Computed values

At the TASK level, W on Si's site near the interface of SiO2 on Si3N4 (1.2 Å into the amorphous SiO2 from interface 2, at a site bonded to 1 N + 3 O) (remark: one site in one model; includes a wider rearrangement of the stack; not converged with the cell's size; the same calculation in HSE06 missed its lab check) shows an E(0/-2) − EV, with EV of amorphous Si3N4 of 3.22 eV.